First-principles data

| compound | symmetry | system | theory | remark | result |
|---|---|---|---|---|---|
| Rh4IrPt4 | No. 139 | - | r2SCAN | - | field gradient Vzz (Pt) 0.74 ×10²¹ V/m²; field gradient's asymmetry (Pt) 0.48 |
| ZrFePt6 | No. 123 | - | r2SCAN | - | field gradient's asymmetry (Fe) 0.25 |
| Ir2MnGa | No. 123 | - | r2SCAN+SOC | - | magnetic anisotropy constant 5.91 MJ/m³; magnetic anisotropy energy 2.0 meV per magnetic atom |
| Sr4S3 | No. 166 | - | r2SCAN+rVV10 | - | states at Fermi level 0.18 per eV per atom; unenhanced Sommerfeld coefficient 3.01 mJ/(mol K²) |
| BaIr2Ga2 | No. 139 | - | r2SCAN | - | field gradient Vzz (Ir) 24.8 ×10²¹ V/m²; field gradient's asymmetry (Ir) 0.00 |
| ZnMnScS4 | No. 74 | - | r2SCAN+SOC | - | magnetic anisotropy constant 0.069 MJ/m³; magnetic anisotropy energy 0.059 meV per magnetic atom; magnetic anisotropy field 0.51 T; magnetic hardness parameter 0.86; bound on the energy product 23 kJ/m³ |
| MnP4 | No. 9 | Se substituting for P (SeP), crystallographic site 4a located at 0.2, 0.25, 0.44 | r2SCAN with HSE06 band edges | further charges may be stable | unpaired electrons (charge -1) 2 |
| Ba8BiP4 | No. 12 | - | r2SCAN+rVV10 | - | shear modulus 6.8 GPa; Young's modulus 18.0 GPa; universal anisotropy index 1.2 |
| Sc3Au2In | No. 164 | 197Au Mössbauer spectrum | r2SCAN | - | quadrupole splitting (Au) 0.17 mm/s; field gradient Vzz (Au) 1.63 ×10²¹ V/m²; field gradient's asymmetry (Au) 0.00 |
| IrO2H5Cl6 | No. 15 | - | r2SCAN+rVV10 | - | field gradient Vzz (Ir) 26.4 ×10²¹ V/m²; field gradient's asymmetry (Ir) 0.67; quadrupole coupling size (Ir) 521 MHz; highest NQR line (Ir) 279 MHz |
| Na6MnF12 | No. 2 | - | r2SCAN+U | - | net moment 0.05 μB per atom |
| non-crystalline germanium-tellurium-selenium (5 at.% Ge, 59 at.% Te and 36 at.% Se) | - | - | r2SCAN with HSE06's shift | - | calculated Tauc gap 0.956 eV; refractive index at 1550 nm 3.600 |